{"compound": "L12 TaIr3", "space_group": "#221", "system": "at 8 GPa", "method": "LDA", "lowest optical phonon frequency at Γ (imaginary shown as negative) [cm^-1]": 139.9}
{"compound": "IrAsTe", "space_group": "#31", "method": "r2SCAN", "average volume per atom [Å^3/atom]": 20.7}
{"compound": "VTiCN", "space_group": "#160", "system": "at 5 GPa", "method": "r2SCAN", "relative volume variation [%]": -1.592}
{"compound": "Pb4CdSTe4", "space_group": "R-3m", "method": "AM05", "remark": "doubtful: it includes the strain energy of another functional's geometry", "formation energy from the elements [eV/atom]": -0.37}